Simulation summary

According to r²SCAN+rVV10, an isolated Bi adatom at the A-type step (square microfacet) of Zn(0001) (remark: this method missed its lab check on metal adatoms) has an adsorption energy at the base of the step, with respect to an isolated atom (negative means binding) of -3.086 eV. At the RPBE level, an isolated W adatom at the A-type step (square microfacet) of Hf(0001) (remark: the same calculation in r2SCAN+rVV10 missed its lab check on metal adatoms; the adatom is metastable, as it's lower once it enters or rearranges the surface; the slab's magnetism may be an artefact) shows an adsorption energy at the base of the step, with respect to an isolated atom (negative means binding) of -6.238 eV. At the PBEsol level, a single Pt adatom at a close-packed step of Pt(100) (remark: the same calculation in r2SCAN+rVV10 missed its lab check on metal adatoms) shows an adsorption energy at the base of the step, with respect to an isolated atom (negative means binding) of -6.018 eV.